Q: What does DFT-r2SCAN give for cubic Mo2Cr21C6 in Fm-3m, no. 225?
A: The atomic volume is 10.6 Å³/atom.

Q: What does DFT-r2SCAN give for orthorhombic BaPd2Sn in Pnma, no. 62 (no spin)?
A: The atomic volume is 24.4 Å³/atom.

Q: What does DFT-r2SCAN give for Cu2GaAlS4 in I-4?
A: The atomic volume is 18.5 Å³/atom.

Q: What does DFT-r2SCAN give for rhombohedral Y2FeAl3 in R-3m, no. 166?
A: The atomic volume is 19.4 Å³/atom.

Q: What does r2SCAN+U give for rhombohedral NaMoO2 in R-3m, no. 166?
A: The atomic volume is 11.7 Å³/atom.

Task: estimate the DFT-r2SCAN result for triclinic BaAlSi5O2N7 in P1, no. 1.
Answer: atomic volume 12.2 Å³/atom

Q: What does DFT-r2SCAN give for orthorhombic Ti3GeO8 in C222, no. 21?
A: The atomic volume is 11.2 Å³/atom.

Task: estimate the DFT-r2SCAN result for orthorhombic Ti5Sn in Cmmm, no. 65.
Answer: atomic volume 17.9 Å³/atom

Task: estimate the DFT-r2SCAN result for tetragonal GaZrN2 in P4/mmm, no. 123.
Answer: atomic volume 11.4 Å³/atom

Task: estimate the DFT-r2SCAN result for tetragonal ZnBeO2 in I-42d, no. 122.
Answer: atomic volume 9.0 Å³/atom

Q: What does DFT-r2SCAN give for rhombohedral Ca2YBiO6 in R3, no. 146?
A: The atomic volume is 14.3 Å³/atom.

Q: What does DFT-r2SCAN give for tetragonal Sr2NiIrO6 in I4/m, no. 87?
A: The atomic volume is 12.1 Å³/atom.